First-principles data

With DFT (r2SCAN), we obtain for FeNi₉Al₂ (P3̄m1, no. 164) a theoretical density of 8.08 g/cc, an E_hull (compound itself excluded from the hull) of 5 meV/atom, an E_coh per atom of 4.80 eV/atom and a density of states at the Fermi energy of 0.45 per eV per atom.

Calculations on trimanganese carbide (Mn₃C) (P6₃22, no. 182) with DFT (r2SCAN) yield a net spin moment of 0.0 μ_B/atom.

With DFT (r2SCAN), we obtain for a (131)-oriented Ta₃CoB₃ surface (Cmcm, no. 63) a work function φ of 4.4 eV.

With DFT (r2SCAN), we obtain for LaNi₂Al₅ (Immm, no. 71) a ΔHf of -0.6 eV/atom.

Calculations on Sr₃SnOS₄ (Pca2₁, no. 29) with DFT (r2SCAN) yield a calculated direct gap Eg^dir of 2.79 eV.

Calculations on YZrNi₂Si₂ (P6₃/mmc, no. 194) with DFT (r2SCAN) yield a ΔHf of -0.8 eV/atom.

With DFT (r2SCAN), we obtain for ScMgNi₅ (R3, no. 146) a net spin moment of 0.2 μ_B/atom.

With DFT (r2SCAN), we obtain for Fe₆Ta₄O₁₉ (P3̄1m, no. 162) a highest magnetic moment on any atom of 3.66 Bohr magnetons, a μ0M of 0.00 T and a lowest energy among non-FM spin configurations, referenced to FM of -310 meV per magnetic atom.

With r2SCAN+rVV10, we obtain for GaC (P6/mmm, no. 191) a V/N of 14 Å³ per atom.

With DFT (r2SCAN), we obtain for Mo₄C (P3̄m1, no. 164) a V/N of 14 Å³ per atom.

With DFT (r2SCAN), we obtain for MnScN₂ (C2/m, no. 12) (remark: the magnetic order is undecided) a net spin moment of 0.0 μ_B/atom.

Calculations on Nb₄Mn₆CoSi (P3̄m1, no. 164) (double counting: fixed, bands: pbesol, kelvin: 600) with PBEsol+DMFT at 600 K with a fixed double counting yield a percentage of magnetic-ion-derived states at the poorer edge of the DMFT gap Eg, reported as 0 if Eg is zero or set by a wide band of 0.00 %.

Calculations on RbNbO3 (Fd-3m) with hybrid DFT (HSE06) yield a calculated E_gap of 4.5 eV.

Calculations on Ba4Sr2Sn3Tc3O18 (P4/mbm) with hybrid DFT (HSE06) yield a highest magnetic moment on any atom of 1.64 Bohr magnetons, a μ0M of 0.00 T and a lowest energy among non-FM spin configurations, referenced to FM of -330 meV per magnetic atom.

Calculations on La₂ZnNiS₆ (Pc, no. 7) with r2SCAN+rVV10 yield a net spin moment of 0.1 μ_B/atom.

With hybrid DFT (HSE06), we obtain for CsNbN₂ (Fd3̄m, no. 227) a calculated E_gap of 2.6 eV.